MoWSe6 (P4mm, no. 99) by WC (remark: doubtful: it includes the strain energy of another functional's geometry) -> ΔEf 0.19 eV atom⁻¹